We ran r²SCAN on the (111) face of Ba-Hg-Sn compound BaHg2Sn2 [P4/nmm, #129] and found that its vacuum work function is 3.63 eV.
We ran r2SCAN+rVV10 on Cd3SeS2 [Cmc2_1, #36] and found that its E_f is -0.76 eV/atom.
When the lanthanum magnesium titanium oxide La2MgTiO6 [P2_1/c, #14] is calculated with derived from first-order quasi-harmonic phonons in HSE06 (with r2SCAN's k-mesh correction), the abs(mean αL − 17 × 10⁻⁶/K) at room temperature (HSE06) is 8.54 ppm/°C.
When the Sr6YGa(BO3)6 (02-21) surface [R-3, #148] is calculated with r²SCAN, the surface energy per unit area is 1.00 J/m^2.
We ran DD-RSH-CAM with spin-orbit coupling on the lanthanum yttrium sulfide La3YS6 [R-3, #148] and found that its calculated DD-RSH-CAM Eg(min. direct) − Eg(fundamental) is 0.00 eV.
We ran r2SCAN+rVV10 on the (211) face of zinc platinum oxide Zn2PtO4 [Imma, #74] and found that its surface energy per unit area is 1.64 J/m^2.
We ran Boltzmann equation in the hybrid HSE06+D3 on the tin telluride Sn3Te4 [R-3m, #166] (remark: relaxed again to a volume 9% smaller than its try's) and found that its off-diagonal share of the phonon thermal conductivity at room temperature calculated with HSE06 is 4.83 % and its mean relative phonon linewidth at room temperature (HSE06) is 1.5 %.
When Mg2TiN2 [P-3m1] is calculated with r2SCAN+rVV10, the calculated energy gap is 0.00 eV.
We ran r2SCAN+U on the manganese oxide MnO2 [P-31m, #162] and found that its phonon mean free path at 50% cumulative lattice thermal conductivity at room temperature (BTE, r2SCAN+U) is 85.5 nm and its four-phonon contribution to the total scattering rate of heat-carrying phonons at room temperature (BTE, r2SCAN+U) is 1.8 %.
We ran HSE06 on the gallium phosphide GaP and found that its magnetic moment is 0.00 μ_B/atom.
We ran r²SCAN on Ag2CdGeTe2S2 [C2, #5] and found that its E_f is -0.31 eV/atom.
When the niobium sulfide Nb3S2 [I4/mmm, #139] is calculated with linear response in r2SCAN, the electron-phonon mass enhancement parameter λ is 0.51.
We ran r²SCAN on Cu2Ta4O11 [C2/c] and found that its E_f is -2.60 eV/atom.
We ran r²SCAN on Sr2Pd2Au15 [R-3m] and found that its calculated energy gap is 0.00 eV.
When the La-Sn-Bi compound La2Sn3Bi3 [Pmmm, #47] is calculated with r2SCAN+rVV10, the E_f is -0.60 eV/atom.
We ran HSE06 on InAl3P4 [P-43m] and found that its calculated smallest direct gap is 2.40 eV and its calculated band-gap energy (incl. SOC) is 2.35 eV.